Fe-doped polar orthorhombic ZrO2 (Pca2₁) with Fe on 12.5% of cation sites and charge-compensating vacancies on 3.12% of O sites, zero stress, single Zr28Fe4O62 SQS cell, homogeneous polarization switching with polar and spacer layers interchanged by DFT (r2SCAN) (remark: not checked against measurements) => energy barrier for polarization reversal 58.4 meV per formula unit, energy difference between the reversed and initial states at fixed dopant positions 48.5 meV per formula unit, P_sp (half the switching charge along c) 40.5 μC cm⁻²
amorphous Si2N2O slab bearing NH2 (1.7 nm⁻²), OH (3.4 nm⁻²) and NH (3.4 nm⁻²), reaction NH2* + aniline → NHPh* + NH3, supercell area 1.18 nm², p_gas = 10 Pa by transition-state theory on r2SCAN+rVV10 (remark: this method missed its lab check on sticking probabilities; a lower path may exist; its edge-sharing tetrahedra may be unusually reactive; one patch of a glass that a learned potential made; the slab has a lower form) => log10 of the net rate per site in s⁻¹ at 150 °C, ignoring competing reactions -10.7, log10 of the net rate per site in s⁻¹ at 250 °C, ignoring competing reactions -9.0, log10 of the net rate per site in s⁻¹ at 350 °C, ignoring competing reactions -7.8, log10 of the net rate per site in s⁻¹ at 450 °C, ignoring competing reactions -6.9